First-principles data

HSE06 run on monoclinic In2S2Se (C2/c), (001) surface plane, 14.9 Å thick finished: ionization energy = 6.96 eV
HSEsol run on rhombohedral HoOF, (0001) surface plane, 6.3 Å thick finished: ionization energy = 7.35 eV